tetragonal Sn2CGe (No. 115), neutral Sn(Ge), 32-atom simulation cell, with respect to the elemental phases by DFT-PBEsol (remark: doubtful: it includes the strain energy of another functional's geometry) → energy of formation 0.68 eV
TlBi2 (P6/mmm), neutral Bi vacancy, 36-atom cell, Bi-rich by PET-MAD-S 1.6 (machine-learned potential) → energy of formation 0.28 eV